When MgZnSe2 (P-4m2) is calculated with r²SCAN+rVV10, the heat of formation is -1.12 eV per atom. When Ru3Rh (Pmmn, #59) is calculated with r2SCAN, the net spin moment is 0.00 μ_B/atom.